When the band of the C-H stretch of CH3 bonded to N (the highest in wavenumber of 3 such; 3 modes per cell) at the reacting site after the step N-H* + Hf(NMe2)4 → N-Hf(NMe2)3* + HNMe2 on AlN(10-10) fully covered with Al–NH2 and N–H groups (one adsorbate per top-layer Al or N) (0.9 nm² supercell) is calculated with r2SCAN+rVV10 (remark: noisy force constants; the product may have lower forms), the Cartesian force constant of the bonded pair projected onto the bond axis is 29.6 eV/Å².